At the HISS+SOC level, Zr₄Si₃Ge₅ [Cm] shows a calculated band-gap energy of 0.0 eV.
At the r²SCAN level, TaMo₇ [I4/mmm] shows an average volume per atom of 16 Å^3/atom.
At the GGA-PBEsol level, SnGe₂SiO₈ [Immm] shows a calculated band-gap energy of 1.9 eV.
At the r²SCAN level, CoPt₈ [I4/mmm] ((001) plane strained biaxially by -0.75%) shows a cell parameter a of 8.244 Å, a unit cell dimension c of 3.935 Å, a ρ of 20.11 g/cm³, a mean nearest-neighbour (NN) spacing of 2.698 Å, a shortest Pt–X distance (X in the first shell) of 2.683 Å and a maximum first-shell Pt–neighbour separation r_max of 2.831 Å.